| crystal | symmetry | system | theory | min. Eg^dir (G0W0, r2SCAN start) [eV] | r2SCAN-based G0W0 direct–fundamental gap difference [eV] |
|---|---|---|---|---|---|
| RbLuSe2 | R-3m | - | G₀W₀@r2SCAN | 4.34 | 0.79 |
| alpha-zirconium nitride iodide | Pmmn, No. 59 | start: r²SCAN | G₀W₀@r2SCAN | 2.79 | 0.00 |
| cubic cesium calcium bromide | - | start: r²SCAN | G₀W₀@r2SCAN | 7.54 | 0.25 |
| WSeBr₄ | I4, No. 79 | - | G₀W₀@r2SCAN | 2.68 | 0.12 |